Calculated properties

Within LDA, the calcium bismuth sulfide CaBi₂S₄ [R3̄m] (remark: without LO-TO splitting) is found to have a highest-frequency Γ mode without LO–TO splitting of 280 1/cm. Within PET-OMat-S (machine-learned potential), Bi₅GeS₅ [C2/m] is found to have a lowest optical-branch frequency at the BZ center (negative for an imaginary mode) of -74.38 1/cm. Within rev-vdW-DF2, La₂Na₂NCl₅ [I4/mmm] is found to have a volume of 27.4 Å³/atom. the iron indium sulfide Fe₂InS₂ [I4/mmm] was studied in PBEsol+DMFT, where its largest persistent d-electron local moment in the paramagnet equals 0.190 μ_B, its largest equal-time local magnetic moment of any d shell equals 1.809 μ_B and its m*/m_band equals 1.341.